Formula	Symmetry	System	Theory	Electron affinity χ [eV]
(0 0 1) Na$_{3}$BrI$_{2}$ surface	Immm, #71	13.3 Å film	GGA-PBEsol	2.61